Crystal, Space group, System, Theory, Remark, Result
CrGe2(001) surface, "Pnma, #62", thickness t = 8.2 Å, PBEsol+DMFT, -, max. long-lived d moment (PM state) 3.436 μB; largest instantaneous d-shell magnetic moment 3.680 μB
Mg4Ir2GeSi, "P-6m2, #187", -, r2SCAN+SOC, -, density of states within about 0.4 eV of the Fermi energy 0.278 states/eV per atom
spinel Mg2VO4, -, "Ag_{V} center, 1-in-4 replacement", HISS, -, density of states within about 0.4 eV of the Fermi energy 0.000 states/eV per atom; maximum local spin moment 0.827 μB
HfGe2BiO8, -, "(100)-oriented film, thickness ≈ 10 Å, Se substituted for the outermost O", PBEsol, -, WF 5.78 eV
Zn2In3, "P63/mmc, #194", "neutral In_{Zn} center, 30-atom supercell", HSE06, -, density of states within about 0.4 eV of the Fermi energy 0.325 states/eV per atom
MgY2Pd3, P4/mmm, -, LDA, -, cell volume per atom 18.5 Å³ per atom
ScCuOS(101) surface, "P4/nmm, #129", thickness t = 13.2 Å, sX-LDA, "doubtful: the cells may differ in a second way, such as a distortion that only some of them made, so their differences needn't come from the stated change", ionisation energy 5.47 eV
VCoSi, R-3m, -, SevenNet-0 (machine-learned potential), -, ΔHf -0.25 eV per atom
AlSeO4F, P-1, "neutral F vacancy, 28-atom cell", WC, -, total magnetization of the cell 1 μB
BaCu3S3, "R-3, #148", "neutral Ba_{i} center, 28-atom supercell", PBEsol, -, density of states within about 0.4 eV of the Fermi energy 0.416 states/eV per atom
two-layer pseudowollastonite (calcium metasilicate), -, "In_{Ca} center (site 2 of 2), 1-in-6 replacement", HSE06, doubtful: two programs disagree under PBEsol, maximum local spin moment 0.235 μB
MnFe2Co2, "P3m1, #156", -, LDA, -, density of states within about 0.4 eV of the Fermi energy 1.437 states/eV per atom; spin polarization ratio near the Fermi energy 3.50 %; maximum local spin moment 1.180 μB
ScIr2NiB, "P4/mmm, #123", "neutral V_{Sc} center, pure-element reservoirs, 30-atom supercell", r²SCAN, -, formation energy E_f 5.49 eV
HfSe, "P63/mmc, #194", -, PBEsol, -, density of states within about 0.4 eV of the Fermi energy 0.334 states/eV per atom
Rh7In, "Fm-3m, #225", "Ag_{In} center, 1-in-4 replacement", r2SCAN+SOC, doubtful: it includes the strain energy of another functional's geometry, energy of substitution 1.89 eV
CoPtNi3, I4mm, "neutral Co-on-Ni antisite (next to 4 Co and 8 Ni), 25-atom cell", PBEsol, -, density of states within about 0.4 eV of the Fermi energy 1.336 states/eV per atom; spin polarization ratio near the Fermi energy -54.07 %; total magnetization of the cell 20.26 μB; maximum local spin moment 1.803 μB
ZrPtSi2, "P21/m, #11", -, r2SCAN+D3(BJ)-ATM+SOC, -, density of states within about 0.4 eV of the Fermi energy 0.226 states/eV per atom
CaInN, -, "(100)-oriented film, around 11 Å in thickness, indices relative to the ordered structure's axes, outermost In exchanged for Tl", r²SCAN, -, calculated electronic band gap 0.00 eV
MoCo5Pt6, Immm, -, PBEsol, -, ΔHf -0.12 eV per atom
CrMn2Si, Fm-3m, -, PBEsol, -, density of states within about 0.4 eV of the Fermi energy 0.884 states/eV per atom
BaPtAuBiSb, P21/m, "(100) surface, 9.8 Å film", r²SCAN, -, nearest-neighbor distance averaged over all atoms 2.862 Å; film thickness (nucleus to nucleus) 8.242 Å; minimum distance between any two atoms 2.595 Å
Bi2Se3O10, C2/c, "Mn substituting for Se (3-fold site), 1 in 6", HSE06, -, energy of substitution -1.25 eV
Be4CdTe5, "I-4m2, #119", -, PBEsol, without LO-TO splitting, highest phonon wavenumber at q = 0 (without LO–TO splitting) 516 cm-1
NaAsS2(001) surface, "C2/c, #15", thickness t = 11.0 Å, r²SCAN, -, surface energy per unit area 0.15 J m⁻²
MoSi2C3, "P63mc, #186", "neutral C_{Si} center (site 1 of 2), pure-element reservoirs, 48-atom supercell", PBEsol, -, formation energy E_f 3.68 eV
ordered In0.2Al0.8N, "I-4, #82", -, PBEsol, -, ΔHf -1.14 eV per atom
KPtF6 (potassium hexafluoroplatinate(V)), -, "(11-20)-oriented film, thickness ≈ 7 Å, N substituted for the outermost F", r²SCAN, -, WF 7.04 eV
Ag2Cu3(101) surface, "I4/mmm, #139", thickness t = 8.2 Å, r²SCAN, -, surface energy per unit area 1.41 J m⁻²
NbCo, P21/m, -, vdW-DF2, -, density of states within about 0.4 eV of the Fermi energy 0.866 states/eV per atom
Nb2Ni(100) surface, "I4/mcm, #140", thickness t = 12.3 Å, HSEsol, -, calculated electronic band gap 0.00 eV
Sr2CuP2O8(001) surface, "C2/m, #12", thickness t = 6.3 Å, PBEsol, not the ground state, CBM depth below vacuum 4.93 eV
Nb2Mn2Ni2AlGa, "P-4m2, #115", -, HSE12, doubtful: it includes the strain energy of another functional's geometry, "E_mix (ref. NbMnNiAl and NbMnNiGa, both F-43m) -0.805 meV/atom"